DFT results

GGA-PBEsol gives Ta7BiGa4C4 in Cm (close pair) (remark: doubtful) a pair binding energy (negative = bound) of -1.397 eV.

CHGNet 0.3.0 (machine-learned potential) predicts that Rh5PtCr2 in Fmm2 (closely spaced impurity pair) has a pair binding energy (negative = bound) of 0.030 eV.

rMS-RPBEl gives Ta2Al2Mg4SeN7 in Cc (middle dopant–dopant configuration) (remark: doubtful: it includes the strain energy of another functional's geometry) a pair binding energy (negative = bound) of -0.786 eV.

r2SCAN+SOC predicts that CuZn7Zr8 in Cmmm (middle dopant–dopant configuration) (remark: doubtful) has a pair binding energy (negative = bound) of 0.085 eV.